Simulation summary

crystal; case; functional; remark; O-Al bond length (min) [Å]; max. O-Al bond distance [Å]; bond length between surface O and adsorbate Ga [Å]
amorphous Al2O3 bearing 7.2 fluorine atoms per square nanometer; "surface O atom (bonded to 3 Al, and to Ga of the adsorbate; 2.0 Å below the adsorbate-free surface's top heavy atom) beside intact adsorbed GaEt3, adsorption density 0.90 nm⁻²"; r2SCAN+rVV10; "one small patch, and a learned potential made the glass; the surface is metastable, as it has a lower form; a bond of the surface opens"; 1.81; 1.93; 2.16